At the rVV10 level, a sheet of PbO [P4/nmm] (4 layers) shows a mean nearest-neighbor separation of 2.362 angstrom, a vertical height h between the lowest and highest atoms of 17.52 angstrom and an average spacing between neighboring layers of 5.036 angstrom. According to LDA, the (010) surface of CoCuAl2 [Cmmm] (5.6 Å film) has a mean nearest-neighbor separation of 2.362 angstrom, a separation of the film's two opposite outermost atomic planes of 4.295 angstrom and a shortest interatomic contact of 2.321 angstrom. At the GGA-PBEsol level, the (100) orthorhombic PtNiSi2 surface [Pmn21] (7.0 Å film) shows a mean nearest-neighbor separation of 2.303 angstrom, a separation of the film's two opposite outermost atomic planes of 5.253 angstrom and a shortest interatomic contact of 2.229 angstrom. According to GGA-PBE, the (110) zinc-blende GaAs surface [F-43m] (16.3 Å film) has a mean nearest-neighbor separation of 2.486 angstrom, a separation of the film's two opposite outermost atomic planes of 14.76 angstrom and a shortest interatomic contact of 2.466 angstrom. At the GGA-PBE level, the (11-20) surface of Ag2In [R-3m] (4.7 Å film) shows a mean nearest-neighbor separation of 2.852 angstrom, a separation of the film's two opposite outermost atomic planes of 3.950 angstrom and a shortest interatomic contact of 2.778 angstrom. At the GGA-PBEsol level, a (010) slab of TaW (about 9 Å thick ({110} on the underlying cubic axes), with Nb for the outermost Ta) shows a mean nearest-neighbor separation of 2.717 angstrom, a vertical height h between the lowest and highest atoms of 6.907 angstrom and a nearest-neighbor distance between a substituted site and the rest of the film of 2.772 angstrom. According to PBE+D3(BJ), a 2D sheet of orthorhombic HfTe5 [Cmcm] (1 layer) has a mean nearest-neighbor separation of 2.891 angstrom, a vertical height h between the lowest and highest atoms of 5.220 angstrom, an a-axis length of 3.977 angstrom and a b lattice parameter of 13.57 angstrom. According to GGA-PBE, the (11-20) surface of CoAg [P-6m2] (6.8 Å film) has a mean nearest-neighbor separation of 2.487 angstrom, a separation of the film's two opposite outermost atomic planes of 5.838 angstrom and a shortest interatomic contact of 2.229 angstrom. At the GGA-PBEsol level, the (100) surface of RuPd2NiGe2 [P4/nmm] (3.6 Å film) shows a mean nearest-neighbor separation of 2.448 angstrom, a separation of the film's two opposite outermost atomic planes of 2.297 angstrom and a shortest interatomic contact of 2.373 angstrom. At the GGA-PBEsol level, the (11-20) rhombohedral TaNbC2 surface [R-3m] (6.3 Å film) shows a mean nearest-neighbor separation of 2.122 angstrom, a separation of the film's two opposite outermost atomic planes of 4.712 angstrom and a shortest interatomic contact of 2.066 angstrom. According to GGA-PBEsol, the (100) orthorhombic TaNb3N4 surface [Imm2] (7.4 Å film) has a mean nearest-neighbor separation of 2.091 angstrom, a separation of the film's two opposite outermost atomic planes of 5.876 angstrom and a shortest interatomic contact of 1.991 angstrom. According to GGA-PBEsol, the (010) monoclinic Ge2BiSbTe5 surface [Cm] (9.1 Å film) has a mean nearest-neighbor separation of 2.824 angstrom, a separation of the film's two opposite outermost atomic planes of 6.553 angstrom and a shortest interatomic contact of 2.704 angstrom. According to GGA-PBE, the (11-20) surface of In4GaSb5 [R3m] (4.6 Å film) has a mean nearest-neighbor separation of 2.774 angstrom, a separation of the film's two opposite outermost atomic planes of 3.046 angstrom and a shortest interatomic contact of 2.646 angstrom. According to GGA-PBEsol, the (11-20) surface of CoCu [P-6m2] (4.9 Å film) has a mean nearest-neighbor separation of 2.349 angstrom, a separation of the film's two opposite outermost atomic planes of 3.644 angstrom and a shortest interatomic contact of 2.297 angstrom. At the GGA-PBEsol level, the (100) Ruddlesden–Popper KLaTiO4 surface (3.8 Å film) shows a mean nearest-neighbor separation of 2.060 angstrom, a separation of the film's two opposite outermost atomic planes of 4.198 angstrom and a shortest interatomic contact of 1.717 angstrom. At the r²SCAN level, the (11-20) trigonal InGaAs2 surface [P3m1] (6.2 Å film) shows a mean nearest-neighbor separation of 2.505 angstrom, a separation of the film's two opposite outermost atomic planes of 4.842 angstrom and a shortest interatomic contact of 2.407 angstrom. According to r²SCAN, the (010) orthorhombic In3AsSb2 surface [Imm2] (6.8 Å film) has a mean nearest-neighbor separation of 2.726 angstrom, a separation of the film's two opposite outermost atomic planes of 5.091 angstrom and a shortest interatomic contact of 2.663 angstrom. At the PBE+D3(BJ) level, a 2D sheet of orthorhombic ZrTiP2Cl2 [Pmm2] (2 layers) shows a mean nearest-neighbor separation of 2.498 angstrom, a vertical height h between the lowest and highest atoms of 12.69 angstrom and an average spacing between neighboring layers of 7.290 angstrom. According to r²SCAN, the (100) tetragonal In3As2Sb surface [I-4m2] (8.8 Å film) has a mean nearest-neighbor separation of 2.666 angstrom, a separation of the film's two opposite outermost atomic planes of 7.306 angstrom and a shortest interatomic contact of 2.611 angstrom. At the LDA level, the (001) monoclinic Be3Cu surface [C2/m] (6.4 Å film) shows a mean nearest-neighbor separation of 2.136 angstrom, a separation of the film's two opposite outermost atomic planes of 5.217 angstrom and a shortest interatomic contact of 2.092 angstrom. According to LDA, the (001) tetragonal Sr2CuO4 surface [I4/mmm] (18.1 Å film) has a mean nearest-neighbor separation of 2.053 angstrom, a separation of the film's two opposite outermost atomic planes of 15.81 angstrom and a shortest interatomic contact of 1.888 angstrom. At the r²SCAN level, the (001) face of chlorargyrite (AgCl) (16.3 Å film) shows a mean nearest-neighbor separation of 2.749 angstrom, a separation of the film's two opposite outermost atomic planes of 14.03 angstrom and a shortest interatomic contact of 2.714 angstrom. According to GGA-PBEsol, the (11-20) rhombohedral RbGdSe2 surface [R-3m] (4.2 Å film) has a mean nearest-neighbor separation of 2.900 angstrom, a separation of the film's two opposite outermost atomic planes of 2.570 angstrom and a shortest interatomic contact of 2.721 angstrom. According to GGA-PBE, the (10-10) hexagonal Zn2SSe surface [P63mc] (10.3 Å film) has a mean nearest-neighbor separation of 2.333 angstrom, a separation of the film's two opposite outermost atomic planes of 9.825 angstrom and a shortest interatomic contact of 2.274 angstrom.